Computed values

DFT (r2SCAN) run on W2Co3PtNi2 (Pmm2), -1.5% uniaxial strain along [001] finished: distance from cobalt to the furthest atom in its first coordination sphere = 2.807 Å, mean transverse normal strain = 0.548 %